First-principles data

[HSEsol] Pb2CaO2Cl2, In_Pb in a sheet, 1/10 substitution (remark: doubtful): E_vac − E_CBM = 3.9 eV